Simulation summary

crystal	space group	system	method	calculated VBM–CBM gap [eV]	experiment
K2Sn2S5	C2/c, #15	r2SCAN+rVV10 optimized structure	an optimally tuned hybrid with spin-orbit coupling	2.92	band gap 2.36 eV (monoclinic)
bütschliite K2Ca(CO3)2	-	-	r2SCAN+D4	5.18	-